The neutral H interstitial in AlCuNb$_{2}$ (Pmmm) (32-atom cell, from the pure elements) was studied in AM05 (remark: doubtful: it includes the strain energy of another functional's geometry), where its ΔE$_{f}$ equals -0.56 eV.
A neutral Ge vacancy (site 4 of 7) in Ge$_{7}$Pb (P3m1) (32-atom cell, Ge-rich) was studied in PBEsol (remark: doubtful: it includes the strain energy of another functional's geometry), where its ΔE$_{f}$ equals 0.26 eV.
A neutral Mo-on-Si antisite defect in beta-MoSi$_{2}$ (P6$_{2}$22) (27-atom cell, Mo-rich) was studied in AM05 (remark: doubtful: it includes the strain energy of another functional's geometry), where its ΔE$_{f}$ equals 2.24 eV.
A neutral Si vacancy (site 2 of 2) in AuCoSi$_{2}$ (Pmn2$_{1}$) (32-atom cell, from the pure elements) was studied in PBEsol (remark: doubtful), where its ΔE$_{f}$ equals 0.18 eV.
A neutral Cd vacancy (site 3 of 3) in Cd$_{3}$Hg$_{2}$S$_{5}$ (R3m) (30-atom cell, from the pure elements) was studied in MACE-MPA-0 (machine-learned potential), where its ΔE$_{f}$ equals 3.08 eV.
Within PBEsol, a neutral Si-on-Ni antisite defect in CoNiSi$_{4}$ (R$\bar{3}$m) (24-atom cell, from the pure elements) is found to have a ΔE$_{f}$ of 3.13 eV.
Within rVV10, a neutral O self-interstitial in OSn (Pmn2$_{1}$) (under +2.4% of biaxial strain in the (010) plane, 32-atom cell, Sn-rich) is found to have a ΔE$_{f}$ of 1.71 eV.
A neutral Mo-on-Ti antisite defect in Al$_{12}$MoTi$_{2}$W (I4/mmm) (32-atom cell, from the pure elements) was studied in revTPSS (remark: doubtful: it includes the strain energy of another functional's geometry), where its ΔE$_{f}$ equals 0.46 eV.